monoclinic Ge2 Ir1 [C2/m, monoclinic], neutral Ir-site vacancy, calculated in a cell of 36 atoms by DFT (r2SCAN) -> electronic density of states near the Fermi level (within about 0.4 eV) 0.319 states/eV per atom
tetragonal ordered Hf₀.₅Zr₀.₅O₂ [I4₁md, tetragonal] by evGW0@r2SCAN -> calculated widest DOS gap near the Fermi level E_F 6.215 eV, calculated HOMO-LUMO energy gap ΔE_HL 6.215 eV
tetragonal ordered Na₀.₅Li₀.₅BaH₃ [P4/mmm, tetragonal], Mg-on-Na substitution, 1-in-4 replacement by DD-RSH-CAM -> calculated HOMO-LUMO energy gap ΔE_HL 0.000 eV
cubic As1 Cu1 Zn1 [F4̄3m, cubic] by DFT (PBEsol) -> average volume per atom 15.7 Å³/atom
tetragonal Se1 Ta2 [P4/nmm, tetragonal], Re-on-Ta substitution (14-fold site), 1-in-16 replacement by HSE12s -> electronic density of states near the Fermi level (within about 0.4 eV) 0.523 states/eV per atom
monoclinic rubidium hexatitanate [C2/m, monoclinic], neutral Ti-site vacancy (site 1 of 3), calculated in a cell of 42 atoms by DFT (LDA) -> net spin magnetisation per cell 2 μB, largest local spin magnetic moment μ_spin 0.992 μB
cubic Cu1 Ni1 Ti1 Zn1 [F4̄3m, cubic], Pt-on-Cu substitution, 1-in-8 replacement by DFT (r2SCAN) -> cell length a 5.895 angstrom, mean dopant-site bond length (CN = 8) 2.603 angstrom, relative variation of the volume per atom 0.983 %
D022 titanium trialuminide, Mo-on-Al substitution (site 2 of 2), 1-in-27 replacement by DFT (PBEsol) -> electronic density of states near the Fermi level (within about 0.4 eV) 0.502 states/eV per atom
cadmium iodide, neutral I-site vacancy in a sheet, iodine-rich, 36 atoms/cell by DFT (LDA) (remark: doubtful: it includes the strain energy of another functional's geometry) -> formation enthalpy 2.96 eV
tetragonal Ir1 Ni9 Pt2 [P4/mmm, tetragonal] by DFT (PBEsol) -> cell length a 3.591 angstrom, c lattice constant 10.76 angstrom
tetragonal ordered Cs₀.₂₅Rb₀.₂₅K₀.₅CaSb [I4mm, tetragonal] by HSEsol (remark: doubtful: it includes the strain energy of another functional's geometry) -> ΔE_mix vs. P4mm RbKCa₂Sb₂ and P4mm CsKCa₂Sb₂ 0.219 meV/atom
Ga2 Mn2 Sn1, thin film exposing the (0001) face, ca. 15 Å thick, in the ordered crystal's own setting by rev-vdW-DF2 -> magnetic moment per atom 0.97 μ_B/atom